{"formula": "Mg23PtN16", "sg": "P1", "xc": "r2SCANh", "volume [Å³/atom]": 12}
{"formula": "Mg2Be6PoTe7", "sg": "P-4m2", "xc": "r2SCAN+rVV10", "bulk modulus [GPa]": 53}
{"formula": "Li4MgGe2TeSe6", "sg": "Cc", "xc": "HSE06", "theoretical least direct gap [eV]": 2.87, "theoretical band gap with spin-orbit coupling [eV]": 2.61}
{"formula": "Hf3Ru2Pb2", "sg": "I4/mmm", "xc": "r2SCAN", "net moment [μB/atom]": 0.0}
{"formula": "V16Mo16O87Te", "sg": "Cm", "xc": "r2SCAN+rVV10", "remark": "the magnetic order is undecided", "largest atomic moment [μB]": 0.88, "magnetisation [T]": 0.00}
{"formula": "Pt8Zn", "sg": "I4/mmm", "case": "(301) facet", "xc": "r2SCAN", "surface energy [J/m2]": 1.7}
{"formula": "Ni3Os2Al6", "sg": "Immm", "case": "(123) facet, spin-unpolarized", "xc": "r2SCAN", "work function [eV]": 4.8}
{"formula": "TiVO4", "sg": "P-421m", "xc": "r2SCAN+U", "theoretical least direct gap [eV]": 1.03}
{"formula": "BaCa4Pt2In", "sg": "I4/mcm", "xc": "r2SCAN", "density [g/cm³]": 5.65, "energy above competing phases [meV/atom]": 56, "cohesive energy [eV/atom]": 3.73, "states at Fermi level [per eV per atom]": 0.44}
{"formula": "Ca2As2O7", "sg": "P41212", "xc": "r2SCAN", "density [g/cm³]": 3.85, "cohesive energy [eV/atom]": 4.98}
{"formula": "HgZn15Ga2Al2S16Cl12", "sg": "P-4", "xc": "HSE06", "theoretical band gap [eV]": 2.7}
{"formula": "NiPt2Ag2", "sg": "I4/mmm", "xc": "r2SCAN", "shear modulus [GPa]": 57, "Young's modulus [GPa]": 155}
{"formula": "CsNaTa26Bi4", "sg": "P4mm", "xc": "r2SCAN+rVV10", "net moment [μB/atom]": 0.0}
{"formula": "MgCdTa4O12", "sg": "Cmmm", "case": "(010) facet", "xc": "r2SCAN", "surface energy [J/m2]": 0.9}
{"formula": "LiTaO3", "sg": "Pnma", "xc": "r2SCAN", "energy of formation [eV/atom]": -2.8, "lab value": "LiTaO3 (hexagonal, R3c): formation enthalpy -1419.2 kJ/mol (298 K)"}
{"formula": "Sc3Ni6Al2", "sg": "Im-3m", "case": "(310) facet, spin-unpolarized", "xc": "r2SCAN", "surface energy [J/m2]": 2.1}
{"formula": "AgBi8Sc7(BO3)16", "sg": "P-1", "xc": "r2SCANh", "volume [Å³/atom]": 11}
{"formula": "LaIrO3", "sg": "Pnma", "xc": "HSE06", "net moment [μB/atom]": 0.0}
{"formula": "K2ZnSiSe4", "sg": "I-42m", "xc": "r2SCAN+rVV10, with faces that a learned potential relaxed and DFT didn't", "formation energy of a 5 nm particle, from slabs that a learned potential relaxed and DFT didn't [eV per atom]": -0.969}
{"formula": "TiNb3S6", "sg": "Pm", "xc": "r2SCAN+rVV10", "remark": "the magnetic order is undecided", "largest atomic moment [μB]": 0.21, "magnetisation [T]": 0.00, "size of the spin polarisation at Fermi level [%]": 0.00, "lead of parallel spins over the best other order [meV per magnetic atom]": -1}
{"formula": "LaEu2", "sg": "R-3m", "xc": "r2SCAN+rVV10", "energy of formation [eV/atom]": 0.0}
{"formula": "NiCo4Te10", "sg": "C2/m", "xc": "PBEsol", "net moment [μB/atom]": 0.0}
{"formula": "AgHgI2", "sg": "P-1", "xc": "HSE06+D3", "energy of formation [eV/atom]": -0.3}
{"formula": "Zn7SnGe8O24", "sg": "Pm", "xc": "r2SCANh", "theoretical band gap [eV]": 1.1}